Calculated properties

r²SCAN gives CuNiS2 (space group P3m1, No. 156) a density of states N(E) averaged over approximately E_F ± 0.4 eV of 0.474 states/eV per atom.